Computed values

r2SCAN+U predicts that Mn2Cs3As2F13 in C2/m has a volume of 16.8 Å³/atom. PBE predicts that Cu2Sb-type Mn2Sb has a largest atomic moment of 3.35 μB, a magnetisation of 0.31 T, a size of the spin polarisation at Fermi level of 23 % and a lead of parallel spins over the best other order of -124 meV per magnetic atom. As measured, it has an ordered moment of 3.9 μB (for Mn, site II, neutron diffraction) and a saturation magnetisation of 0.29 T (tetragonal Fe2As type, 298 K). r2SCAN+D4 predicts that ordered Hg0.75Zn0.25Cl in C2/m has a density of 6.50 g/cm³ and an energy above competing phases of 25 meV/atom. r2SCAN gives NiMn3Sb2 in P4/nmm (remark: the magnetic order is undecided) a largest atomic moment of 4.11 μB, a magnetisation of 0.41 T, a size of the spin polarisation at Fermi level of 39 % and a lead of parallel spins over the best other order of -49 meV per magnetic atom. r2SCAN gives MoTaRbO6 in Ima2 a density of 5.33 g/cm³ and a cohesive energy of 6.08 eV/atom. r2SCAN+rVV10 gives ordered CsCaBr0.5Cl2.5 in I4/mmm a density of 3.16 g/cm³, an energy above competing phases of 3 meV/atom and a cohesive energy of 4.00 eV/atom. DD-r2SCANH with spin-orbit coupling gives TaAlPb2O6 in Fm-3m an excess of the least direct gap over the band gap by DD-r2SCANH of 0.00 eV. r2SCAN+rVV10 gives SnCa5Br6 in C2/m (remark: the crystal is unstable) an energy to give off solid Br of 3.38 eV per Br atom.